C4 Ge1 Mo1 W2 [P3m1], +0.5% equibiaxial strain in (11-20) by HSE03 => theoretical energy band gap 0.00 eV
Ga1 In3 S3 Se3 [R3], -1% equibiaxial strain in (0001) by DFT-r2SCAN (remark: doubtful: the gap is so narrow that the bands may be crossed or inverted) => theoretical energy band gap 0.05 eV